Computed values

| Crystal | Space group | Case | Method | Remark | ¹¹⁵In isotropic hyperfine constant [MHz] | Axial hyperfine parameter b for indium-115 (with A∥ = a + 2b) [MHz] |
|---|---|---|---|---|---|---|
| InGaZnO4 (IGZO) | P2/m | Li on the Zn site, Ga and Zn ordered in rows, charge +1, spin 1, about C1 symmetry, nucleus: In with 6 O at 2.15 to 2.26 Å, 3.09 Å from the atom with the most spin | HSE06 | the isotropic part lacks core polarization | -19.1 | -0.39 |
| monoclinic HfO2 | P21/c | In on Hf's site next to a vacancy of O, charge -2, spin 1/2, on the O site with 3 Hf at a mean 2.08 Å, about C1 symmetry, nucleus: In with 3 O at 2.17 to 2.36 Å, part of the defect, 3.06 Å from the atom with the most spin | HSE06 | the isotropic part lacks core polarization | -323 | 16.5 |